First-principles data

Task: estimate the r2SCAN+rVV10 result for a neutral vacant W site (site 2 of 3) in MoW3SSe7 in Pm (24-atom cell).
Answer: average outward displacement of the defect's nearest neighbors 0.032 Å and largest atomic shift in the host crystal 0.473 Å

Q: What does DFT (r2SCAN) give for a Cl substitutional on Se (next to 4 Zn) in Zn2CdSe2Te in Cm (1 in 12)?
A: The computed largest eigenvalue gap in the neighborhood of the Fermi level is 1.302 eV and the computed energy gap between occupied and unoccupied states is 0.000 eV.

Q: What does PBEsol+DMFT give for NiBi2SrBaTe2O12 in R3?
A: The largest lasting magnetic moment of any d shell in the paramagnetic regime is 1.864 μB and the largest unscreened (instantaneous) d-shell local moment is 1.903 μB.

Task: estimate the hybrid DFT (HSE06) result for a Br substitutional on S (next to 1 Cr, 2 Ga and 1 Mg) in MgCrGaS4 (magnesium chromium gallium sulfide) in Imma (1 in 16).
Answer: substitution energy E_sub 0.50 eV

Task: estimate the hybrid DFT (HSE06) result for a neutral N interstitial in In6NP5 in Pmm2 (24-atom cell, from the pure elements) (remark: doubtful: it includes the strain energy of another functional's geometry).
Answer: formation energy 1.90 eV

Q: What does r2SCAN+rVV10 give for a neutral Al-on-In antisite (site 2 of 4) in In7AlSb8 in Amm2 (32-atom cell, from the pure elements)?
A: The formation energy is -0.08 eV.

Q: What does hybrid DFT (HSE06) give for the (110) surface of Cu2HgGeS2Te2 in Fmm2 (5.8 Å film)?
A: The CBM depth below vacuum is 4.99 eV.

Task: estimate the PET-OMat-S (machine-learned potential) result for the Cs-Rb-Cd-Pb compound CsRb3Cd2Pb2 in Pm.
Answer: atomic volume 46.6 Å^3/atom

Task: estimate the PET-OMAD-S (machine-learned potential) result for a neutral vacant Nb site (site 3 of 3) in Ta-Nb compound Ta2Nb5 in I4/mmm (35-atom cell, Nb-rich).
Answer: formation energy 2.65 eV

Task: estimate the hybrid DFT (HSE06) result for SnCaTeO6(11-20) in P312 (10.6 Å film).
Answer: average nearest-neighbor distance 1.947 Å, extent of the slab's atomic coordinates along the surface normal 9.928 Å and shortest interatomic contact 1.809 Å

Q: What does r2SCAN+SOC give for Cd substituting for Ca in CaZnPtGe2 in I-4m2 (1 in 5) (remark: doubtful: it includes the strain energy of another functional's geometry)?
A: The substitution energy E_sub is 2.88 eV.

Task: estimate the PET-OMat-S (machine-learned potential) result for a (10-10)-oriented surface of Sc3AgAl3Ge2 (scandium silver aluminum germanide) in P-62m (11.7 Å film).
Answer: E_surf 1.09 J/m^2